Computed values

Calculations on Rb3Cu8S6 (C2/m) with r2SCAN yield a net spin moment of 0.0 μB per atom.
With PBE, we obtain for Sr2Cu2S3 (R-3m) (no spin) a cell volume per atom of 21 A^3/atom.
With r2SCAN+U, we obtain for monoclinic Tl4Ni7(PO4)6 (Cm) a ΔEf of -1.9 eV per atom.
Calculations on tetragonal Mn2ZnAl2Si2 (manganese zinc aluminum silicide) (I4/mmm) with r2SCAN yield a theoretical bandgap of 0.0 eV.
Calculations on RbLiCrO4 (P63) with PBE yield a net spin moment of 0.0 μB per atom.
Calculations on orthorhombic NpPt2Ge2 (neptunium platinum germanide) (Cmce) with r2SCAN yield a ΔEf of -0.9 eV per atom.
With r2SCAN, we obtain for orthorhombic Au4I3Cl (Cmm2) a high-frequency dielectric constant ε∞ of 6.20.
Calculations on monoclinic intermetallic KBi (P21/c) with HSE06 yield a theoretical smallest valence-to-conduction band separation at the same k-point of 0.88 eV.
Calculations on monoclinic CdF2·2H2O (C2/m) with r2SCAN+D4 yield a density of 3.54 g cm⁻³ and an energy relative to competing phases of 17 meV/atom.
Calculations on orthorhombic Ti4Co5Si2As2 (Cmm2) with r2SCAN yield a density of 6.55 g cm⁻³, an energy relative to competing phases of 109 meV/atom, a cohesive energy of the solid of 5.09 eV per atom and a DOS at EF of 0.37 per eV per atom.
With r2SCAN+U, we obtain for orthorhombic TlCrCl3 (thallium chromium chloride) (C2221) a cell volume per atom of 25 A^3/atom.
Calculations on Ruddlesden–Popper LiLaTiO4 with r2SCAN+rVV10 yield a bulk modulus K of 129 GPa.
With r2SCAN, we obtain for tetragonal BaTh2PN5 (I4/mcm) a cell volume per atom of 15 A^3/atom.
Calculations on monoclinic Na2ZnO2 (sodium zinc oxide) (C2/c) with r2SCAN+U yield a density of 3.62 g cm⁻³ and an energy relative to competing phases of 9 meV/atom.
With PBE, we obtain for NiAs-type PtSn (P63/mmc) a bulk modulus K of 128 GPa.
With PBE, we obtain for tetragonal LuPt4Si2 (lutetium platinum silicide) (P42/mnm) a net spin moment of 0.0 μB per atom.